According to r²SCAN+rVV10, barium indium tantalate (P4/mmm, No. 123) has an E_f of -2.98 eV per atom.
At the SevenNet-l3i5 (machine-learned potential) level, HgBe4Te5 (I-4m2, No. 119) shows an E_f of -0.32 eV per atom.
At the r2SCAN level, Li2FeCoO4 (C2/m, No. 12) (remark: doubtful: it includes the strain energy of another functional's geometry) shows an E_f of -1.80 eV per atom.
At the PW91 level, HgMnSe2 (R3m, No. 160) shows an E_f of -0.26 eV per atom.
At the r2SCAN level, Ba3TaTi2O9 (P4/mmm, No. 123) shows an E_f of -3.36 eV per atom.
According to optB88-vdW, W2Mo2Se5Te3 (P3m1, No. 156) (remark: doubtful: it includes the strain energy of another functional's geometry) has an E_f of -0.31 eV per atom.
At the PET-OMat-S (machine-learned potential) level, Ru5Ni (P-6m2, No. 187) shows an E_f of 0.05 eV per atom.
According to PBE, GaBSb2 (R3m, No. 160) has an E_f of 0.29 eV per atom.
When MgF2 (P42/mnm) is measured, the formation enthalpy is -1123.4 kJ/mol (298 K). According to PET-MAD-S 1.6+D3(BJ) (machine-learned potential), sellaite (magnesium fluoride) has an E_f of -3.88 eV per atom.
At the r2SCAN level, In2AlNAs2 (P3m1) (remark: doubtful: it includes the strain energy of another functional's geometry) shows an E_f of -0.32 eV per atom.
According to PBE, GeScSbS4 (R3m, No. 160) (remark: doubtful: it includes the strain energy of another functional's geometry) has an E_f of -0.77 eV per atom.
According to PBE, Ta4NiAl11 (C222, No. 21) (remark: doubtful: it includes the strain energy of another functional's geometry) has an E_f of -0.28 eV per atom.
At the PET-OMat-S (machine-learned potential) level, ZnTiSn (P6_3/mmc, No. 194) shows an E_f of -0.10 eV per atom.
At the PBE+U level, Li4Ti5Mn3O16 (Cm, No. 8) shows an E_f of -2.89 eV per atom.
According to revPBE, PdAuSn8 (C222, No. 21) has an E_f of -0.10 eV per atom.
At the RPBE level, VMoN2 (P-6m2, No. 187) (remark: doubtful: it includes the strain energy of another functional's geometry) shows an E_f of -0.66 eV per atom.